Calculated properties

Task: estimate the r2SCAN+U result for La2BiNiO6 in P21/c.
Answer: elastic constant (C46) 6.6 GPa

Q: What does r2SCAN+rVV10 give for hexagonal AuK5As2 in P63/mmc?
A: The gap slope with pressure is 117 meV/GPa, the computed gap slope with log volume is -2.39 eV, the computed least direct gap slope with log volume is -2.78 eV and the hydrostatic bulk modulus is 20.4 GPa.

Q: What does r2SCAN give for orthorhombic Sn3PdY4 in Pmm2?
A: The reflectance (450 nm) is 41 %, the reflectance (550 nm) is 41 %, the reflectance (633 nm) is 46 % and the reflectance (650 nm) is 47 %.

Task: estimate the r2SCAN+U result for monoclinic Ti5LaSr4O15 in C2/m.
Answer: nearest neighbours (Ti–O) 1.95 Å, nearest neighbours (La–O) 2.71 Å and nearest neighbours (Sr–O) 2.74 Å

Q: What does r2SCAN+rVV10 give for rhombohedral Y8As3Te4Se in R-3m?
A: The nearest neighbours (Y–As) is 2.84 Å, the nearest neighbours (Y–Se) is 2.89 Å and the nearest neighbours (Y–Te) is 3.10 Å.

Task: estimate the r2SCAN+U result for tetragonal Cr2CdYO8 in I-4m2.
Answer: nearest neighbours (Cr–O) 1.65 Å, nearest neighbours (Y–O) 2.28 Å and nearest neighbours (Cd–O) 2.33 Å

Q: What does r2SCAN give for monoclinic CuNi6Zr2 in C2/m?
A: The interband ε2 (0.5 eV) is 101, the interband ε2 (0.75 eV) is 69, the interband ε2 (1 eV) is 53, the interband ε2 (1.25 eV) is 45, the interband ε2 (1.5 eV) is 36 and the interband ε2 (2 eV) is 22.

Q: What does r2SCAN give for triclinic W2CrTeO12 in P1?
A: The electrons per atom (filled shells, Cr 3d) is 3.8, the band centre from the valence band top (filled shells, Cr 3d) is -4.08 eV, the electrons per atom (filled shells, W 5d) is 3.1, the band centre from the valence band top (filled shells, W 5d) is -4.11 eV, the electrons per atom (filled shells, Te 5s) is 0.6 and the band centre from the valence band top (filled shells, Te 5s) is -9.97 eV.